Q: What does DFT-LDA give for a (0001)-oriented surface of Ag₃Zn [P6₃/mmc, no. 194] (4.6 Å thick film) (remark: doubtful)?
A: The density of states within about 0.2 eV of the Fermi level is 0.401 states/eV per atom.

Q: What does DFT (PBEsol) give for a (112̄0)-oriented surface of FePd [R3̄m, no. 166] (9.5 Å thick film)?
A: The density of states within about 0.2 eV of the Fermi level is 0.900 states/eV per atom, the spin polarisation near the Fermi level is -66.03 % and the largest spin moment on one atom is 3.193 μB.

Task: estimate the r2SCAN meta-GGA result for a (110)-oriented surface of B2 MnPd [Pm3̄m, no. 221] (13.0 Å thick film) (remark: not the ground state).
Answer: density of states within about 0.2 eV of the Fermi level 0.440 states/eV per atom, spin polarisation near the Fermi level -30.44 % and largest spin moment on one atom 4.251 μB

Q: What does DFT (PBEsol) give for a (0001) thin film of Mo₃Sn (~9 Å thick, outermost Sn replaced by Si)?
A: The density of states within about 0.2 eV of the Fermi level is 0.519 states/eV per atom.

Q: What does DFT (PBEsol) give for a (112̄0)-oriented surface of HfN₂Ta [P6̄m2, no. 187] (6.0 Å thick film)?
A: The density of states within about 0.2 eV of the Fermi level is 0.427 states/eV per atom.

Q: What does WC give for a (110) thin film of NiAl (nickel monoaluminide) (~10 Å thick, outermost Al replaced by Sn)?
A: The density of states within about 0.2 eV of the Fermi level is 0.546 states/eV per atom.

Q: What does revPBE give for a (110)-oriented surface of CoCuPt₂ [Pmmm, no. 47] (6.5 Å thick film)?
A: The density of states within about 0.2 eV of the Fermi level is 1.012 states/eV per atom and the largest spin moment on one atom is 2.033 μB.

Q: What does DFT (PBE) give for a (110) thin film of Li₃Mg₂ (~9 Å thick, outermost Li replaced by Cd) (remark: doubtful)?
A: The density of states within about 0.2 eV of the Fermi level is 0.650 states/eV per atom.

Task: estimate the DFT (PBEsol) result for a (100)-oriented surface of orthorhombic platinum silicide [Pnma, no. 62] (5.6 Å thick film).
Answer: density of states within about 0.2 eV of the Fermi level 0.536 states/eV per atom

Q: What does DFT-LDA give for a freestanding sheet of HfSe₄Ta [P2/m, no. 10] (N = 2 layers)?
A: The density of states within about 0.2 eV of the Fermi level is 0.400 states/eV per atom.

Task: estimate the DFT (PBE) result for a (110)-oriented surface of Fe₂NiPt [Pmmm, no. 47] (6.4 Å thick film).
Answer: density of states within about 0.2 eV of the Fermi level 0.810 states/eV per atom, spin polarisation near the Fermi level -67.32 % and largest spin moment on one atom 3.037 μB

Task: estimate the DFT-LDA result for hexagonal close-packed lithium.
Answer: density of states within about 0.2 eV of the Fermi level 0.500 states/eV per atom and mean Fermi velocity 7.527 10⁵ m/s